Compound; System; Theory; Remark; Result
decomposition of adsorbed Al(CH3)Cl2 to adsorbed AlCl2 and adsorbed CH3 on Al/Sc-terminated Al3Sc(111); -; RPBE//rev-vdW-DF2; this method puts whole depositions too far uphill; energy change of the surface reaction, each species adsorbed on its own 0.21 eV
dissociation of adsorbed CHNHC into adsorbed CHNC and H on Ru(10-11); -; RPBE//rev-vdW-DF2; not checked against measurements; energy change of the surface reaction, each species adsorbed on its own -0.02 eV
non-crystalline HfO2 with 6.7 surface OH groups per square nanometer; "reaction [CH3O3S]* + HfCp(NMe2)3 → NMe2* + [CH3O3S]Hf(C5H5)(NMe2)2* (HfCp(NMe2)3 = (cyclopentadienyl)tris(dimethylamido)hafnium) at a full inhibitor layer of methanesulfonic acid (bound by MeSO3H + OH* → CH3SO3* + H2O; 4.2 per nm²), 1.19 nm² surface unit cell"; optB88-vdW//r2SCAN+rVV10; "not checked against measurements; in the adsorbed product the ligand only bridges to the surface; one patch of a glass that a learned potential made; other bonds change too"; energy change of reaction from isolated reactants to adsorbed products -0.49 eV
HCHO* → HCO* + H* on the Si-terminated tetragonal WSi2(112) surface; -; RPBE//rev-vdW-DF2; not checked against measurements; energy change of the surface reaction, each species adsorbed on its own 0.27 eV
formation of HiPr-amd* and OOH* from iPr-amd* and H2O2* on the Cu(111) facet; HiPr-amd: N,N'-diisopropylacetamidine, iPr-amd: N,N'-diisopropylacetamidinate; RPBE//rev-vdW-DF2; not checked against measurements; energy change of the surface reaction, each species adsorbed on its own -0.31 eV
CHCHCHCHCCHCHCH(ads) → CHCHCHCHC(ads) + CHCHCH(ads) on Al-terminated theta-CuAl2(001); -; RPBE//rev-vdW-DF2; not checked against measurements; energy change of the surface reaction, each species adsorbed on its own -0.11 eV
bare Mo(110) slab; "reaction SiH3(NiPr2) → SiH2(NiPr2)* + H* (SiH3(NiPr2) = (diisopropylamino)silane) at a full inhibitor layer of (dimethylamino)trimethylsilane (bound by SiMe3(NMe2) → SiC5H14N* + ½ H2; 2.0 per nm²), less one molecule per cell,, 1.54 nm² surface unit cell"; r2SCAN+rVV10; "not checked against measurements; other bonds change too"; energy change of reaction from isolated reactants to adsorbed products -4.49 eV
surface reaction CH3C(CH2)NCCHN* → CH2C(CH2)NCCHN* + H* on the Ni-terminated δ-Ni2Si(100) surface (axes b < a < c); -; RPBE//rev-vdW-DF2; not checked against measurements; energy change of the surface reaction, each species adsorbed on its own 0.36 eV
reaction Ti(CH3CH(CH3)O)2* + H* → Ti(CH3CH(CH3)O)* + CH3CH(CH3)OH* on N/Ti-terminated TiN(100); -; r2SCAN+rVV10//rev-vdW-DF2; this method puts whole depositions too far uphill; energy change of the surface reaction, each species adsorbed on its own 2.20 eV
amorphous SiO2 with 4.1 OH per nm²; "reaction C2H2N3* + H* → triazole at a full inhibitor layer of 1,2,4-triazole (bound by triazole + OH* → C2H2N3* + H2O; 3.4 per nm²), 1.45 nm² cell"; optB88-vdW//r2SCAN+rVV10; "r2SCAN+rVV10 missed its lab check on layers' densities and losses; one patch of a glass that a learned potential made; the slab has a lower form"; reaction energy with products at infinite separation 2.08 eV
bare W(110) slab; "reaction [C5H7O2]* + Mo(C6H6)2 → [C5H7O2]Mo(C6H6)* + C6H6 at a full inhibitor layer of acetylacetone (enol) (bound by Hacac → C5H7O2* + ½ H2; 2.7 per nm²), 1.48 nm² surface unit cell"; optB88-vdW//r2SCAN+rVV10; "not checked against measurements; a spectator ligand has slipped on or left its metal; a structure isn't fully relaxed"; E(separated products) − E(separated reactants) -0.12 eV
SiH3* → SiH2* + H* on the Si-terminated tetragonal MoSi2(112) surface; -; RPBE//rev-vdW-DF2; not checked against measurements; energy change of the surface reaction, each species adsorbed on its own -0.20 eV
H transfer from adsorbed CH3OH to adsorbed acac, giving Hacac* + CH3O*, on Co(0001); Hacac: acetylacetone (enol), acac: acetylacetonate; RPBE//rev-vdW-DF2; not checked against measurements; energy change of the surface reaction, each species adsorbed on its own 0.08 eV
dissociation of adsorbed CCHCH2CCCH2CH2CHO into adsorbed CCHCH2CCCH2CH2CO and H on Ir(211); -; r2SCAN+rVV10//rev-vdW-DF2; not checked against measurements; energy change of the surface reaction, each species adsorbed on its own -0.63 eV
CCN(a) → CN(a) + C(a) on the Si-terminated (111) face of the C54 polymorph of TiSi2; -; RPBE//rev-vdW-DF2; "not checked against measurements; the surface itself rearranges"; energy change of the surface reaction, each species adsorbed on its own 0.51 eV
F-terminated Si(111) with one F per top-layer Si atom; etch step (*Si)3SiF + ClF(g) → (*Si)2SiF2 + *SiCl (ClF breaking the Si-Si back bond), surface unit cell of 1.15 nm²; RPBE//r2SCAN+rVV10; "not checked against measurements; a ligand bridges two atoms, which the equation doesn't show; other bonds change too"; ΔE_rxn (separated reactants → product) -1.44 eV
the reaction Al(CH3CH(CH2)CH3)3F* → Al(CH3CH(CH2)CH3)2F* + CH3CH(CH2)CH3* on Al-terminated Al3Ta(110); -; r2SCAN+rVV10//rev-vdW-DF2; this method puts whole depositions too far uphill; energy change of the surface reaction, each species adsorbed on its own -0.44 eV
conversion of adsorbed cyclic CCCCHCHCH into adsorbed CCHCHCHCC on RuAl(100) with Al termination; -; r2SCAN+rVV10//rev-vdW-DF2; not checked against measurements; energy change of the surface reaction, each species adsorbed on its own 1.35 eV
the reaction SiClOH* → SiOH* + Cl* on Ru/Si-terminated CsCl-type RuSi(110); -; RPBE//rev-vdW-DF2; not checked against measurements; energy change of the surface reaction, each species adsorbed on its own 0.57 eV
non-crystalline Al2O3 with 7.2 surface OH groups per square nanometer; "reaction O-[C3H9Si]* + Ru(EtCp)2 → O-Ru(EtCp)* + [C3H9Si]EtCp (Ru(EtCp)2 = bis(ethylcyclopentadienyl)ruthenium) at a full inhibitor layer of (dimethylamino)trimethylsilane (bound by SiMe3(NMe2) + H* → SiC3H9* + C2H7N; 2.7 per nm²), 1.11 nm² surface unit cell"; ωB97M-V//r2SCAN+rVV10; "not checked against measurements; one patch of a glass that a learned potential made; the slab has a lower form"; "energy change of reaction from isolated reactants to adsorbed products 3.29 eV; E(separated products) − E(separated reactants) 3.96 eV"
reaction Rh(EtCp)(cod)* → Rh(cyclo[CH2CH2CHCHCH2CHCHCH])(EtCp)* + H* on Rh(211); cod: 1,5-cyclooctadiene; rev-vdW-DF2; this method puts whole depositions too far uphill; energy change of the surface reaction, each species adsorbed on its own -1.03 eV
surface reaction Mo(HBr)(NH)(ads) → Mo(NH)(ads) + HBr(ads) on Mo/N-terminated β-Mo2N(001); -; r2SCAN+rVV10//rev-vdW-DF2; "this method puts whole depositions too far uphill; the program warned about an electronic state"; energy change of the surface reaction, each species adsorbed on its own 0.25 eV
CH2CCHCHCHCHCC* → CH2CCHCH* + CHCHCC* over the Si-terminated (011) facet of PtSi (b < a < c); -; rev-vdW-DF2; not checked against measurements; energy change of the surface reaction, each species adsorbed on its own -0.12 eV
decomposition of adsorbed CH3N(CH)CH2CN(CH)CH3 to adsorbed CH3N(CH)CCH2 and adsorbed CH3NCH on Al/Co-terminated CoAl(110); -; rev-vdW-DF2; not checked against measurements; energy change of the surface reaction, each species adsorbed on its own -1.02 eV
OH-covered Cu2O(100) (5.6 bridging OH per nm²), a model for native Cu oxide; reaction Hf(MeCp)2Me(OMe) → Hf(MeCp)2(OMe)* + Me* (Hf(MeCp)2Me(OMe) = methoxo(methyl)bis(methylcyclopentadienyl)hafnium), 1.43 nm² surface unit cell; rev-vdW-DF2//r2SCAN+rVV10; not checked against measurements; energy change of reaction from isolated reactants to adsorbed products -1.17 eV
SiHN(CH3)2* → SiN(CH3)2* + H* on the Si-terminated TaSi2(10-12) surface; -; optB88-vdW//rev-vdW-DF2; not checked against measurements; energy change of the surface reaction, each species adsorbed on its own -0.06 eV